Computed values

1. gallium monophosphide in F-43m, recoiling Ga atom, bonded to 4 P, 144-atom cell at 0 K, kicked along [1 1 0.17], 28° from pointing at a bonded neighbour, on a line that passes 0.5 Å from the Ga atom 3.8 Å ahead, one trajectory after a recoil of 35.7 eV: HSE06 on r²SCAN geometries (remark: not checked against measurements) max. PE over trajectory frames (perfect lattice taken as zero) 27.04 eV